* ScAl [Pm-3m]: r²SCAN E_f -0.49 eV atom⁻¹